At the r2SCAN meta-GGA level, Pb5S3Se2 (R-3m) (-3% uniaxial strain along [0001]) shows a volume of 27 Å³/atom. At the HSE06 hybrid DFT level, monoclinic SrVO2 (C2/m, monoclinic) shows a computed band gap of 2.7 eV. At the r2SCAN meta-GGA level, monoclinic indium sulfide (In2S3) (C2/m, monoclinic) (+2% biaxial strain in the (001) plane) shows a lattice constant a of 6.703 Å, a lattice constant b of 11.62 Å, a lattice constant c of 6.554 Å, a density of 4.527 g/cm³, a mean distance to the nearest neighbour of 2.584 Å and a shortest distance from S to its first shell of neighbours of 2.575 Å. As measured, unstrained In2S3 (I41/amd) has a density of 4.63 g/cm³. According to SOGGA, tetragonal NbZr2Zn3 (P4/mmm, tetragonal) has an energy of formation of -0.2 eV/atom. At the rev-vdW-DF2 level, orthorhombic ordered Sc0.5Al0.5N (Pmc2_1, orthorhombic) (remark: doubtful: it relaxed to a cell whose proportions differ from the given one's by over 8%) shows a volume of 12 Å³/atom. At the r2SCAN meta-GGA level, hexagonal BaRh3B2 (P6/mmm, hexagonal) shows a lattice constant a of 5.743 Å, a lattice constant c of 2.958 Å, a density of 9.192 g/cm³, a mean distance to the nearest neighbour of 2.344 Å, a shortest distance from Rh to its first shell of neighbours of 2.222 Å and a longest distance from Rh to its first shell of neighbours of 2.222 Å. According to MACE-MPA-0 (machine-learned potential), tetragonal SrPdAuSi2 (I-4m2, tetragonal) (-1.2% uniaxial strain along [110]) (remark: without LO-TO splitting) has a top optical phonon of 315 cm-1. According to PET-OMAD-S+D3(BJ) (machine-learned potential), rhombohedral MgLu2HfO6 (R-3, rhombohedral) has a lowest optical phonon at the zone centre (negative if imaginary) of 112.3 cm⁻¹, a mean lattice thermal conductivity at 300 K of 5.112 W/(m K), a lattice thermal conductivity across the c axis at 300 K of 5.795 W/(m K), a lattice thermal conductivity along the c axis at 300 K of 3.746 W/(m K) and a mean lattice thermal conductivity at 300 K with a single isotope of each element of 5.123 W/(m K). At the PET-OMat-S+D3(BJ) (machine-learned potential) level, rhombohedral SnBiTe3 (R-3, rhombohedral) shows an elastic constant C44 of 11.45 GPa and a Poisson's ratio (Hill average) of 0.240. According to AM05, tetragonal RhLi2Ga (P4/mmm, tetragonal) has an energy of formation of -0.4 eV/atom. At the GGA-PBEsol level, K5H4Cl (Immm) shows a lowest optical phonon at the zone centre (negative if imaginary) of 44.03 cm⁻¹, a mean electronic relative permittivity of 2.717 and a long-wavelength refractive index (mean over directions) of 1.648. According to HSE06 hybrid DFT, La2Tl2SSe3 (P3m1) (on the lattice of Y2Tl2SSe3) has a computed smallest direct gap of 2.487 eV.